First-principles data

| Crystal | Symmetry | Method | Result |
|---|---|---|---|
| rhombohedral V2CSe2 | R-3m, No. 166 | r²SCAN+rVV10 | nearest-neighbour V–C distance 2.09 angstrom; nearest-neighbour V–Se distance 2.49 angstrom |
| tetragonal InZn4Au3Ca2 | P-4m2, No. 115 | DFT-r2SCAN | hyperbolic bandwidth 0.00 eV; absorptive part ε_2 of the interband dielectric function averaged from 800 to 2500 nm 37 |
| PbBi6O12 | R-3 | DFT-r2SCAN | net magnetic moment μ 0.1 μ_B/atom |
| orthorhombic Sn3Ga2La3 | Cmcm, No. 63 | DFT-r2SCAN | number of electrons in occupied 4p states per Ga atom 1.9; gallium 4p band centre (filled states only, Fermi level at zero) -2.30 eV; number of electrons in occupied 5s states per Sn atom 1.3; tin 5s band centre (filled states only, Fermi level at zero) -7.22 eV; number of electrons in occupied 5p states per Sn atom 2.6; tin 5p band centre (filled states only, Fermi level at zero) -2.39 eV |
| Y6OsI10 | P-1 | r²SCAN+rVV10 | theoretical energy gap 0.3 eV |
| cubic ThNH | F-43m, No. 216 | DFT-HSE06 | theoretical energy gap 3.4 eV |
| monoclinic potassium cyanide | Cc, No. 9 | DFT-r2SCAN | hole effective mass at 4° from the normal to the ab plane 8.0 m_e; hole effective mass along b 11 m_e; effective hole mass along a direction 4° from the a axis 28 m_e |
| cubic Zn3Ta | Pm-3m, No. 221 | DFT-r2SCAN | lightness (L*) 68; a* coordinate in CIELAB color space 2; CIE b* -6; colour coordinate C* (CIELAB) 6 |